IrGaLaO$_6$ in P-31c, No. 163, at 300 K by r²SCAN => frequency below which phonons contribute 50% of κ$_L$ 56 cm^-1, frequency below which phonons contribute 90% of κ$_L$ 156 cm^-1